DFT results

Task: estimate the transition-state theory on HSE06-D3(BJ)//r2SCAN+rVV10 result for the reaction O-[C5H13O2Si]* + HfCp2Me2 → O-Hf(C5H5)2Me* + [C5H13O2Si]Me (HfCp2Me2 = bis(cyclopentadienyl)dimethylhafnium) at a full inhibitor layer of trimethoxy(propyl)silane (bound by Si(nPr)(OMe)3 + H* → SiC5H13O2* + CH4O; 2.8 per nm²), less one molecule per cell, on amorphous SiO2 with 4.1 OH per nm² (1.45 nm² cell, gas at 10 Pa) (remark: not checked against measurements; a higher saddle may lie on the way; from a constrained structure, not a true saddle; one patch of a glass that a learned potential made; the slab has a lower form; with estimated vibrations).
Answer: log10 of the net rate per site in s⁻¹, ignoring competing reactions (150 °C) -24.3, log10 of the net rate per site in s⁻¹, ignoring competing reactions (250 °C) -20.3 and log10 of the net rate per site in s⁻¹, ignoring competing reactions (350 °C) -17.5

Q: What does transition-state theory on r2SCAN+rVV10 give for the reaction O-[C3H9Si]* + MoO2Cl2 → O-MoO2Cl* + [C3H9Si]Cl at a full inhibitor layer of (dimethylamino)trimethylsilane (bound by SiMe3(NMe2) + H* → SiC3H9* + C2H7N; 3.4 per nm²) on amorphous InGaZnO4 with 6.9×10¹⁴ OH/cm² (1.16 nm² surface unit cell, gas-phase pressure of 10 Pa) (remark: not checked against measurements; one patch of a glass that a learned potential made; the slab has a lower form; with estimated vibrations)?
A: The log10 of the net rate per site in s⁻¹, ignoring competing reactions (250 °C) is -19.6, the log10 of the net rate per site in s⁻¹, ignoring competing reactions (400 °C) is -15.8 and the log10 of the net rate per site in s⁻¹, ignoring competing reactions (550 °C) is -13.3.